ordered TlI$_{0.4}$Cl$_{0.6}$ in C2/m by r²SCAN+rVV10 -> hole mass (at 14° from [101]) 0.46 m_e, hole mass (at 11° from [10−1]) 0.73 m_e, hole mass (along b) 1.2 m_e
Ta$_{9}$O$_{25}$P in I$\bar{4}$ by r2SCAN -> hole mass (in the ab plane) 5.4 m_e, hole mass (along c) 3.6 m_e
CoAgCa$_{2}$N$_{2}$ in Pmmm by r2SCAN -> hole mass (along c) 0.17 m_e, hole mass (along a) 0.64 m_e, hole mass (along b) 1.8 m_e
C$_{32}$H$_{32}$Br$_{2}$N$_{4}$Pd in P$\bar{1}$ by r²SCAN+rVV10 -> hole mass (at 9° from b) 25 m_e, hole mass (at 16° from a) 39 m_e
Ra3CdNb2O9 in P-3m1 by r2SCAN -> hole mass (in the ab plane) 1.9 m_e, hole mass (along c) 2.2 m_e
BaSeS$_{3}$ in Pnma by r²SCAN+rVV10 -> hole mass (along c) 0.82 m_e, hole mass (along b) 1.2 m_e, hole mass (along a) 4.9 m_e
AuLi$_{2}$Rb$_{3}$F$_{9}$ in P$\bar{3}$m1 by r2SCAN -> hole mass (along c) 41 m_e
Mn$_{3}$O$_{4}$F$_{2}$ in P2$_{1}$/c by r²SCAN+U -> hole mass (at 7° from the normal to the bc plane) 3.1 m_e, hole mass (along b) 3.3 m_e, hole mass (at 7° from c) 5.7 m_e
Ni$_{2}$CdTeO$_{6}$ in R3 by r²SCAN+U -> hole mass (in the ab plane) 4.8 m_e, hole mass (along c) 11 m_e
C$_{20}$H$_{14}$F$_{2}$ in P2$_{1}$/c by r²SCAN+rVV10 -> hole mass (at 3° from c) 1.1 m_e, hole mass (along b) 2.1 m_e, hole mass (at 3° from the normal to the bc plane) 8.0 m_e
TiPtLi$_{4}$O$_{6}$ in C2 by r2SCAN -> hole mass (at 6° from the normal to the ab plane) 2.4 m_e, hole mass (along b) 4.1 m_e, hole mass (at 6° from a) 4.9 m_e
NbTiO$_{4}$ in P2$_{1}$/c by r²SCAN+U -> hole mass (at 2° from c) 4.0 m_e, hole mass (along b) 4.1 m_e
Ba2ZnSbP in P21/m by r²SCAN+rVV10 -> hole mass (along b) 0.11 m_e, hole mass (at 6° from c) 0.57 m_e, hole mass (at 6° from the normal to the bc plane) 2.1 m_e
CoSbS in Pca2$_{1}$ by r2SCAN -> hole mass (along b) 0.43 m_e, hole mass (along a) 0.91 m_e, hole mass (along c) 1.2 m_e
RhNaTe$_{2}$ in P$\bar{3}$m1 by r²SCAN+rVV10 -> hole mass (in the ab plane) 0.69 m_e, hole mass (along c) 0.58 m_e
monoclinic LaPO$_{4}$ by r2SCAN -> hole mass (along b) 2.1 m_e, hole mass (at 8° from a) 5.7 m_e, hole mass (at 8° from the normal to the ab plane) 6.8 m_e
AlLuO$_{3}$ perovskite by r2SCAN -> hole mass (along b) 2.6 m_e, hole mass (along a) 3.6 m_e, hole mass (along c) 4.8 m_e
RbCeSiS4 in P21 by r²SCAN+rVV10 -> hole mass (along b) 25 m_e
PuPaCd$_{2}$O$_{8}$ in Cmmm by r2SCAN -> hole mass (along a) 0.78 m_e, hole mass (along c) 5.8 m_e, hole mass (along b) 29 m_e
VCuTlCl$_{5}$ in C2/c by r²SCAN+U+rVV10 -> hole mass (along b) 5.4 m_e, hole mass (at 9° from the normal to the bc plane) 5.7 m_e, hole mass (at 9° from c) 7.3 m_e
CdCuCsCl$_{6}$ in P312 by r²SCAN+rVV10 -> hole mass (in the ab plane) 7.1 m_e
K$_{2}$RbCsOCl$_{2}$ in I4mm by r²SCAN+rVV10 -> hole mass (in the ab plane) 1.2 m_e
C$_{10}$H$_{13}$N$_{5}$O$_{4}$ in P2$_{1}$ by r²SCAN+rVV10 -> hole mass (along b) 5.8 m_e
PdSCl$_{2}$ in P$\bar{1}$ by r²SCAN+rVV10 -> hole mass (at 15° from [11−1]) 1.5 m_e, hole mass (at 4° from [111]) 7.7 m_e, hole mass (at 21° from [1−10]) 16 m_e
Ag$_{2}$SrGeSe$_{4}$ in I222 by r²SCAN+rVV10 -> hole mass (along a) 0.27 m_e, hole mass (along b) 0.30 m_e, hole mass (along c) 0.72 m_e
NaTi2SbO6 in P4mm by r2SCAN -> hole mass (in the ab plane) 0.52 m_e, hole mass (along c) 1.2 m_e
Li$_{2}$InHP$_{2}$O$_{8}$ in P2$_{1}$ by r2SCAN -> hole mass (at 7° from [101]) 3.4 m_e, hole mass (along b) 11 m_e, hole mass (at 20° from [10−1]) 21 m_e
Sb$_{2}$Se$_{2}$S in R3m by r²SCAN+rVV10 -> hole mass (in the ab plane) 0.52 m_e, hole mass (along c) 0.54 m_e
MnRaCl$_{5}$ in Cc by r²SCAN+U+rVV10 -> hole mass (at 5° from [10−1]) 1.5 m_e, hole mass (at 6° from [101]) 12 m_e, hole mass (along b) 45 m_e
Mn$_{2}$FeP$_{3}$O$_{12}$ in C2/c by r²SCAN+U -> hole mass (at 10° from c) 1.3 m_e, hole mass (at 10° from the normal to the bc plane) 3.8 m_e, hole mass (along b) 6.3 m_e
Rb<sub>3</sub>KAg<sub>2</sub>H<sub>6</sub> in P-3m1, No. 164 by r2SCAN -> hole mass (in the ab plane) 5.9 m_e, hole mass (along c) 3.6 m_e
CsZnPdF₅ in Imma, No. 74 by r2SCAN -> hole mass (along a) 0.47 m_e, hole mass (along c) 7.8 m_e, hole mass (along b) 12 m_e